Within r2SCAN+rVV10, an orthorhombic (Pca2_1) ZrO2(001) ferroelectric capacitor with N-terminated VN(111) electrodes at zero bias (8 cation planes thick, rock-salt VN strained to fit the film, abrupt single-domain model, polarization counted from cubic fluorite) (remark: the same calculation in HSE06 missed its lab check; the electrode is strained by up to 5.0%; an electrode reconstructed) is found to have an electron barrier (interface that the polarization points away from) of 2.05 eV, an electron barrier (interface that the polarization points toward) of 2.54 eV, a hole barrier (interface that the polarization points away from) of 2.40 eV and a hole barrier (interface that the polarization points toward) of 1.90 eV.
a short-circuited Ru(0001)/Hf0.5Zr0.5O2(111)/Ru(0001) capacitor with a polar Pca2_1 film (6 cation planes thick, ordered alloy, hcp Ru strained to fit the film, abrupt single-domain model, polarization counted from cubic fluorite, with 1 O added for each outermost cation at its top interface, polarized toward the top interface) was studied in LDA on r2SCAN+rVV10 geometries (remark: the same calculation in HSE06 missed its lab check), where its electron barrier (interface that the polarization points away from) equals 1.57 eV, its electron barrier (interface that the polarization points toward) equals 2.23 eV, its hole barrier (interface that the polarization points away from) equals 2.41 eV and its hole barrier (interface that the polarization points toward) equals 1.75 eV.
Within self-consistent HSE06 on r2SCAN+rVV10 geometries, a polar orthorhombic HfO2(001) thin film (space group Pca2_1) with silicon-terminated CoSi2(001) top and bottom electrodes shorted together (8 cation planes thick, fluorite-type CoSi2 strained to fit the film, abrupt single-domain model, polarization counted from cubic fluorite) (remark: the same calculation in HSE06 missed its lab check; the electrode is strained by up to 5.6%; a hybrid is unreliable in the metal) is found to have an electron barrier (interface that the polarization points away from) of 2.30 eV, an electron barrier (interface that the polarization points toward) of 2.21 eV, a hole barrier (interface that the polarization points away from) of 3.81 eV and a hole barrier (interface that the polarization points toward) of 3.90 eV.
Within PBEsol on r2SCAN+rVV10 geometries, a shorted capacitor of tetragonal (P4mm) PbTiO3 (001) between SrO-ended SrNbO3(001) electrodes (17 cation planes thick, ending in TiO2, cubic perovskite SrNbO3 strained to fit the film, abrupt single-domain model) (remark: the same calculation in HSE06 missed its lab check; sensitive to the k-mesh; carriers spilled into the film in r2SCAN+rVV10, so barriers and fields reflect a pinned band edge, not the interface) is found to have an electron barrier (interface that the polarization points away from) of -0.03 eV, an electron barrier (interface that the polarization points toward) of -0.56 eV, a hole barrier (interface that the polarization points away from) of 1.59 eV and a hole barrier (interface that the polarization points toward) of 2.12 eV.
an orthorhombic (Pca2_1) HfO2(001) ferroelectric capacitor with Mo-terminated MoN(0001) electrodes at zero bias (8 cation planes thick, NiAs-type MoN strained to fit the film, abrupt single-domain model, polarization counted from cubic fluorite) was studied in RPBE on r2SCAN+rVV10 geometries (remark: the same calculation in HSE06 missed its lab check; the electrode is strained by up to 5.7%), where its electron barrier (interface that the polarization points away from) equals 1.60 eV, its electron barrier (interface that the polarization points toward) equals 2.02 eV, its hole barrier (interface that the polarization points away from) equals 3.00 eV and its hole barrier (interface that the polarization points toward) equals 2.57 eV.
a Pca2_1 ZrO2(111) ferroelectric capacitor with Ni(111) electrodes under short-circuit boundary conditions (6 cation planes thick, fcc Ni strained to fit the film, abrupt single-domain model, polarization counted from cubic fluorite) was studied in LDA on r2SCAN+rVV10 geometries (remark: the same calculation in HSE06 missed its lab check), where its electron barrier (interface that the polarization points away from) equals 1.29 eV, its electron barrier (interface that the polarization points toward) equals 1.32 eV, its hole barrier (interface that the polarization points away from) equals 2.49 eV and its hole barrier (interface that the polarization points toward) equals 2.46 eV.
Within r2SCAN+rVV10, a shorted capacitor of wurtzite AlN (0001) between W(110) electrodes (8 cation planes thick, bcc W strained to fit the film, abrupt single-domain model) (remark: the same calculation in HSE06 missed its lab check) is found to have an electron barrier (interface that the polarization points away from) of 2.10 eV, an electron barrier (interface that the polarization points toward) of 2.96 eV, a hole barrier (interface that the polarization points away from) of 2.85 eV and a hole barrier (interface that the polarization points toward) of 1.99 eV.
an orthorhombic (Pca2_1) Hf0.5Zr0.5O2(001) ferroelectric capacitor with Ti-terminated TiN(111) electrodes at zero bias (8 cation planes thick, ordered alloy, rock-salt TiN strained to fit the film, abrupt single-domain model, polarization counted from cubic fluorite, with 1/6 O added for each outermost cation at its top interface, polarized away from the top interface) was studied in HSE06 band edges on the r2SCAN+rVV10 line-up (remark: this method missed its lab check; the film became distorted at an interface), where its electron barrier (interface that the polarization points away from) equals 1.22 eV, its electron barrier (interface that the polarization points toward) equals 0.95 eV, its hole barrier (interface that the polarization points away from) equals 4.52 eV and its hole barrier (interface that the polarization points toward) equals 4.80 eV.